Computed values

interstitial O near the interface of amorphous La2O3 on amorphous SiO2, 5.3 Å into the amorphous La2O3 from interface 1, bonded to 3 La + 1 O at charge +2, bonded to 4 La at charge -2 | HSE (remark: one site in one model; a metastable level; this method missed its lab check) | transition level above valence band of amorphous SiO2 (+1/0) 2.86 eV | transition level below conduction band of amorphous SiO2 (+1/0) 4.62 eV
O_i near the SiO2/4H-SiC(11-20) interface, depth 0.4 Å in amorphous SiO2 measured from interface 2, bonds to 1 C and 2 Si in the 0 charge state and to 2 Si in the -2 state | HSE (remark: one site in one model; its rebonding leaves an atom further out short of a bond; its depth differs with its charge; this method missed its lab check) | transition level above valence band of amorphous SiO2 (-1/-2) 4.06 eV | transition level below conduction band of amorphous SiO2 (-1/-2) 3.42 eV
V_O near the orthorhombic HfO2(100)/amorphous SiO2 interface, o-HfO2, 0.3 Å from interface 1, 2×Hf + 1×Si coordination | HSE (remark: one site in one model; a metastable level; includes a wider rearrangement of the stack; this method missed its lab check) | transition level above valence band of amorphous SiO2 (+1/0) 3.42 eV | transition level below conduction band of amorphous SiO2 (+1/0) 4.05 eV